Ru(dmpd)2 adsorbed on Ru(0001) precovered with 7.5 NH per nm² (1.59 nm² cell, dmpd: 2,4-dimethylpentadienyl) was studied in r2SCAN+rVV10//rev-vdW-DF2 (remark: the same calculation in rev-vdW-DF2 missed its lab check on clean surfaces; it binds differently on the clean surface), where its adsorption energy penalty vs. the clean surface (positive = weaker binding) equals 0.99 eV.
Within LAK on r2SCAN geometries, an O atom (bonded to 4 In; to 3 In without the defect; 3.48 Å from the defect) at an O vacancy (charge 0; the missing O was bonded to 2 In and 1 Ga; nearest metals In at 1.7 Å, In at 1.8 Å, Ga at 2.2 Å, Ga at 2.9 Å and In at 3.4 Å) in amorphous InGaZnO4 of low density (5.24 g/cm³) (remark: such values missed their lab check; a learned potential made the glass) is found to have a ¹⁷O quadrupolar coupling constant C_Q of 2.00 MHz.
Within r2SCAN on r2SCAN+rVV10 geometries, a surface O atom (bonded to Si, and to Al of the adsorbate; level with the adsorbate-free surface's top heavy atom; one of 2 alike) beside the adsorbed product of the step O-H* + O-AlMe2* → (O)2AlMe* + CH4 (earlier: AlMe3 monomer binds at O-H and loses Me as CH4) on OH-terminated amorphous SiO$_2$ (4.1 OH nm⁻²) (0.69 nm⁻² coverage) (remark: one small patch, and a learned potential made the glass; the surface is metastable, as it has a lower form; the product may have lower forms) is found to have a ground-state Bader charge of O of -1.62 e, a q$_{Bader}$(O) with the core hole (hole charge included) of -0.88 e and a highest minus lowest initial-state O 1s core-level shift (CLS) among like atoms of 0.15 eV.
Within CCSD(T)//ωB97X-D3(BJ), gaseous WH2F3 (name: trifluorodihydridotungsten) (remark: not checked against measurements; a ground state's spin is unsure) is found to have an adiabatic electron affinity EA_ad of 2.27 eV and an anion VDE of 2.55 eV.
Within DFT-HSE06, an extra carbon atom in an interstitial position near the SiO$_2$/SiC(11$\bar{2}$0) boundary (4H polytype) (0.9 Å into the 4H-SiC from interface 1, bonded to 1 C + 2 Si at charge +2, bonded to 1 C + 3 Si at charge -2) (remark: one site in one model) is found to have a net spin polarization N↑ − N↓ in charge state -2 of 0.00 μB, a length of the shortest bond formed by the C atom, with C, in the -2 charge state of 1.48 angstrom and a partial charge of the carbon atom from intrinsic atomic orbitals, charge state -2 of -0.95 e.
Within r2SCAN+rVV10, Ir(111)-supported Ir6 cluster (most favorable adsorption geometry found, cluster unreacted with the surface) (remark: this method missed its lab check; the program warned about an electronic state) is found to have a dissociation energy for loss of one atom as an isolated adatom of 1.72 eV.
Within DFT-PBEsol, the anatase phase of TiO$_2$ (pseudomorphic (112) layer, equibiaxial strain +0.5%, crystal symmetry C2/c) (remark: not checked against measurements) is found to have a lowest zone-center optical phonon frequency of the 24-atom cell without LO-TO splitting of 70 1/cm and a max. optical phonon freq. at Γ (24-atom cell, no NAC) of 803 1/cm.
Within r2SCAN+rVV10, the etch step (*Si)Si(OH)3 + H2O(g) + NH3(g) → *SiH + NH3(g) + Si(OH)4(g) (H2O breaking the last Si-Si back bond, with NH3 as the proton's relay; once the site has reacted with 2 H2O) on Si(100) 2×1 with both atoms of every dimer bearing one H (surface area of 1.18 nm² per cell) (remark: not checked against measurements) is found to have a total co-adsorption energy of the two molecules in the initial state, negative for binding of -1.00 eV, a reaction energy from the separated reactants to the separated products of -1.10 eV, an E(adsorbed products) − E(separated reactants) of -1.76 eV and a total desorption energy of both gaseous products of 0.66 eV.
the Rh/Cl/Rh sandwich with fcc (111) leads and an Cl coverage of 3.6 atoms/nm² (sequence from the lowest layer up, close-packed rows parallel, top and bottom leads aligned) was studied in DFT-r2SCAN (remark: this method missed its lab check; an idealized interface; it has moments that may be an artifact), where its work of separation for the easiest cleavage plane equals 2.51 J/m2.
Within r2SCAN+rVV10, the etch step HCl(g) → Cl (on 1 Ge) + H (on 1 O) (HCl splitting its H-Cl bond, starting over Ge and O) on clean (110) face of GeO$_2$ in the tetragonal rutile structure (simulation cell of 1.07 nm²) (remark: sensitive to the slab's thickness; charges from the smooth valence density) is found to have a net charge of the gas-derived atoms from Bader analysis of the adsorbed product state of 0.11 e.
Within binary-encounter-Bethe (BEB) theory on Hartree-Fock orbitals with an ωB97M-V threshold, gaseous In(vinyl)3 (name: trivinylindium) (remark: not checked against measurements) is found to have a total cross section for ionization by electron impact at 10 eV of 0.260 Å², a total cross section for ionization by electron impact at 12 eV of 1.64 Å², a total cross section for ionization by electron impact at 15 eV of 3.85 Å², a total cross section for ionization by electron impact at 20 eV of 7.75 Å², a total cross section for ionization by electron impact at 30 eV of 13.4 Å² and a total cross section for ionization by electron impact at 50 eV of 18.0 Å².
Within DD-PBE0 on HSE06 geometries, the point defect V$_{N}$ in wurtzite aluminum nitride (P6$_3$mc) (charge +2, spin 1/2, about C3v symmetry, nucleus: Al with 4 N at 1.86 to 1.93 Å, 5.1 Å from the atom with the most spin, mean of 3 alike) is found to have an aluminum-27 nuclear quadrupole coupling eQV_zz/h of 6.64 MHz and a Voronoi spin population of the atom of 0.002 electrons.